Simulation summary

Calculations on an ordered monolayer of the silanetriol C12H12O3Si (O-H* + R-Si(OH)3 → O-Si(OH)2R* + H2O, R = biphenyl-4-yl) on 4H-SiC(0001), with one OH on each top Si atom (packing density 4.88 molecules/nm², 2 per supercell) with rev-vdW-DF2 (remark: on the hexagonally stacked one of this polytype's two terraces; the silanes aren't cross-linked; a packing that reacted further is lower, so the layer may not last) yield an average number of bonds between adsorbate and surface, Nb of 1 per molecule and an average adsorbate–substrate bond length d(Si–O) of 1.67 angstrom.